DFT results

* Hf2Fe5GeB2 (P4/mbm): r2SCAN meta-GGA hafnium 5d density of states at the Fermi energy per eV per hafnium atom 0.25, iron 3d density of states at the Fermi energy per eV per iron atom 0.67, germanium 4s density of states at the Fermi energy per eV per germanium atom 0.011, germanium 4p density of states at the Fermi energy per eV per germanium atom 0.058, boron 2p density of states at the Fermi energy per eV per boron atom 0.095
* Ca₂Ga₃InPt₂ (Cm): r2SCAN meta-GGA calcium 3d density of states at the Fermi energy per eV per calcium atom 0.31, platinum 5d density of states at the Fermi energy per eV per platinum atom 0.20, indium 5s density of states at the Fermi energy per eV per indium atom 0.055, indium 5p density of states at the Fermi energy per eV per indium atom 0.42, gallium 4s density of states at the Fermi energy per eV per gallium atom 0.054, gallium 4p density of states at the Fermi energy per eV per gallium atom 0.41
* Al₄CoLa (Cmcm): r2SCAN meta-GGA lanthanum 5d density of states at the Fermi energy per eV per lanthanum atom 0.44, lanthanum 4f density of states at the Fermi energy per eV per lanthanum atom 0.079, cobalt 3d density of states at the Fermi energy per eV per cobalt atom 0.62, aluminum 3p density of states at the Fermi energy per eV per aluminum atom 0.21
* Au₅GaZn (Cmcm): r2SCAN meta-GGA gold 5d density of states at the Fermi energy per eV per gold atom 0.079, zinc 3d density of states at the Fermi energy per eV per zinc atom 0.005, gallium 4s density of states at the Fermi energy per eV per gallium atom 0.10, gallium 4p density of states at the Fermi energy per eV per gallium atom 0.47